AlN, Pb-for-Al substitution, in the growth that favours it most, with chemical potentials relative to the elements of 0 eV for Pb and -2.23 eV for Al; r2SCAN with HSE06 band edges (remark: not checked against measurements); formation energy E_f of the defect with charge +1 for a Fermi level at the top of the valence band 1.57 eV; formation energy E_f of the defect with charge 0 for a Fermi level at the top of the valence band 4.98 eV; formation energy E_f of the defect with charge -1 for a Fermi level at the top of the valence band 8.70 eV; formation energy E_f of the defect with charge -2 for a Fermi level at the top of the valence band 14.68 eV; formation energy E_f of the defect with charge -3 for a Fermi level at the top of the valence band 20.84 eV; defect formation enthalpy with the Fermi energy at midgap 4.37 eV